DFT results

1. Li3Ni2O6Sb in C2/m, monoclinic: r2SCAN+U total magnetic moment per atom 0.00 Bohr magnetons per atom
2. cubic BiMn7O12: r2SCAN ΔEf -1.96 eV per atom